Crystal & Symmetry & Method & Result \\
\hline
Al3Mn2Pa3 & C2/m & r2SCAN meta-GGA & bulk modulus 103 GPa \\
PbAl2O5 & Cmcm & HSE06 hybrid DFT & calculated band gap 2.93 eV \\
Ag2HgSiSe4 & I-42m & DD-RSH-CAM with spin-orbit coupling & calculated band gap 1.13 eV \\
GaZn2PN4 & I-4 & r2SCAN meta-GGA & bulk modulus 200 GPa \\